DFT-r2SCAN gives substitutional Sc on the Ga site at a pure-screw threading dislocation (b = c) in hexagonal GaN [P63mc] (screw dislocation, b = [0001], line parallel to b, lowest-energy core configuration found, 1 defect per 10.4 Å of dislocation length) a distance from Sc to its nearest atom (at the core, charge 0) of 2.04 Å, a Löwdin charge of Sc (at the core, charge 0) of 1.23 e, a distance of its best site from the core's centre (charge 0) of 2.6 Å and an excess Voronoi volume of its best site in the clean core (charge 0) of 2.4 %. DFT-PBEsol gives Sc on Nb's site at the 1/2⟨111⟩ 71° mixed dislocation in Nb [Im-3m] (Burgers vector 1/2⟨111⟩, line along ⟨111⟩, glide plane (110), one defect per 8.5 Å of line) a distance from Sc to its nearest atom (in the bulk) of 2.89 Å and a Löwdin charge of Sc (in the bulk) of 0.32 e.